alpha-MoNiO₄ in C2/m, No. 12 (+2.4% equibiaxial strain in (100)) was studied in BLYP, where its net spin moment equals 0.33 μ_B/atom.